Computed values

reaction Ru(dmbd)(CO)3* → Ru(dmbd)(CO)2* + CO* on Ru(0001) precovered with 7.5 O per nm², 1.59 nm² cell, dmbd: 2,3-dimethylbutadiene; rev-vdW-DF2; d$_{TS}$(Ru-O), breaking bond: 3.25 Å; magnitude of the imaginary vibrational wavenumber at the saddle point, slab kept rigid: 68 cm^-1; Q$_{ads}$^TS (Bader, net): -0.55 e; zero-point energy correction to the forward activation energy: -0.03 eV